First-principles data

formula  symmetry  system  functional  remark  result
orthorhombic molybdenum mononitride  No. 62  lithium in an interstitial position  r²SCAN  -  QTAIM atomic charge q(Li) 0.78 e; local magnetic moment on Li 0 μ_B; relaxation volume 6.6 Å^3; nearest Li–N separation 1.74 Å; nearest Li–Mo separation 2.25 Å
magnesium oxide  -  defect pair of substitutional boron on the magnesium site and substitutional lithium on the magnesium site, charge 0, atom: Li with 6 O at 2.00 to 2.24 Å and 1 B at 2.43 Å, part of the defect  r²SCAN  -  ground-state Bader charge of Li 0.86 e
zinc-blende ZnSe  F-43m  Li on Zn's site next to interstitial H, charge 0, atom: Li with 3 Se at 2.39 to 2.40 Å, part of the defect  r²SCAN  -  ground-state Bader charge of Li 0.84 e
cubic purple plague  No. 225  vacancy-mediated lithium diffusion, replacing aluminum, with an aluminum-site vacancy as its partner  r²SCAN  -  Bader atomic charge of lithium in the transition-state configuration 0.86 e; μ(Li) at the transition state 0 μ_B; defect relaxation volume in the saddle-point configuration 1.8 Å^3; nearest lithium-gold distance at the transition state 2.62 Å; nearest lithium-aluminum distance at the transition state 2.92 Å
Li atom dissolved interstitially in amorphous Ir₄₅Ta₅₅  -  initial guess: largest voids, structure relaxed, mean across sites  r²SCAN  a learned potential made the glass  atoms-in-molecules (AIM) charge on Li in its relaxed site 0.80 e; atomic volume of Li at its relaxed site from Bader analysis 2.6 Å^3; Li magnetic moment at the energy minimum 0 μ_B; nearest-neighbor distance of Li in the relaxed structure 2.33 Å
cubic zirconium carbide  No. 225  lithium in an interstitial position  r²SCAN  -  QTAIM atomic charge q(Li) 0.78 e; local magnetic moment on Li 0 μ_B; relaxation volume 7.9 Å^3; nearest Li–C separation 2.03 Å; nearest Li–Zr separation 2.22 Å
hexagonal tantalum diboride  No. 191  vacancy-mediated lithium diffusion, replacing tantalum, with a tantalum-site vacancy as its partner  r²SCAN  -  net atomic charge of Li from Bader analysis, lowest-energy state 0.88 e; Li magnetic moment in the lowest-energy configuration 0 μ_B; relaxation volume in the lowest-energy state -6.9 Å^3; shortest Li-B distance in the lowest-energy state 2.39 Å; shortest Li-Ta distance in the lowest-energy state 3.08 Å
Li atom dissolved interstitially in amorphous Ni₆₀Nb₄₀  -  initial guess: largest voids, structure relaxed, mean across sites  r²SCAN  a learned potential made the glass  Li Bader charge in the transition state for the lowest-barrier migration hop 0.80 e; Bader volume of Li at the saddle point of the lowest-barrier hop 2.7 Å^3; on-site magnetic moment of lithium at the saddle point of the lowest-activation-energy hop 0 μ_B; nearest-neighbor distance of Li at the saddle point of the lowest-barrier hop 2.19 Å
gallium nitride  -  defect pair of substitutional lithium on the gallium site and substitutional silicon on the gallium site, charge -1, atom: Li with 4 N at 2.01 to 2.13 Å, part of the defect  r²SCAN  -  ground-state Bader charge of Li 0.84 e
Li atom dissolved interstitially in amorphous W₆₄B₂₀N₁₆  -  initial guess: largest voids, structure relaxed, mean across sites  r²SCAN  a learned potential made the glass  Li Bader charge in the transition state for the lowest-barrier migration hop 0.82 e; Bader volume of Li at the saddle point of the lowest-barrier hop 2.5 Å^3; on-site magnetic moment of lithium at the saddle point of the lowest-activation-energy hop 0 μ_B; nearest-neighbor distance of Li at the saddle point of the lowest-barrier hop 1.84 Å